DFT-PBEsol gives α-cristobalite GeO2 a total (electronic + ionic) dielectric constant of 6. Experiment gives GeO2 (phase not stated) a static permittivity of 7.44 (in the basal plane, 298 K, infrared). DFT-PBE gives tetragonal perovskite SrHfO3 (ε_[100] = +1.5%, uniaxial) a total (electronic + ionic) dielectric constant of 45. When unstrained SrHfO3 (Pnma) is measured, the static permittivity is 28 (single crystal). DFT-PBEsol gives InGa2P3 [No. 156] (+1.5% equibiaxial strain in (0001)) (remark: doubtful) a total (electronic + ionic) dielectric constant of 14. DFT-PBEsol predicts that GaAlN2 [No. 166] ((0001) biaxial strain, ε_∥ = +2%, ε_⊥ = 0) has a total (electronic + ionic) dielectric constant of 39. DFT-PBE gives Mg4Se3S [Pm-3m] (+1.2% shear strain between [001] and [110]) a total (electronic + ionic) dielectric constant of 23. DFT-PBEsol gives MgZnO2 [No. 166] (-4.5% equibiaxial strain in (0001)) a total (electronic + ionic) dielectric constant of 13. DFT-PBE predicts that InBN2 [No. 160] (remark: doubtful) has a total (electronic + ionic) dielectric constant of 77. DFT-PBEsol predicts that LiHS [No. 26] (ε_[010] = -2%, uniaxial) has a total (electronic + ionic) dielectric constant of 5. DFT-PBEsol predicts that rhombohedral KNbO3 [R3m] has a total (electronic + ionic) dielectric constant of 46. Experimentally, KNbO3 (Amm2) has a static permittivity of 700 (293 K, approximate value). DFT-PBE gives wurtzite MgO [No. 186] (+1% equibiaxial strain in (10-10)) a total (electronic + ionic) dielectric constant of 6. Experimentally, unstrained MgO (Fm-3m) has a static permittivity of 9.8 (bulk). DFT-PBEsol gives wurtzite MgS [P63mc] (+0.8% biaxial strain in the (0001) plane) a total (electronic + ionic) dielectric constant of 7. In the lab, unstrained MgS (rock salt, Fm-3m) shows a static permittivity of 11. DFT (LDA) predicts that KNaH2 [No. 123] (applied [110]–[001] shear of +4.5%) has a total (electronic + ionic) dielectric constant of 92.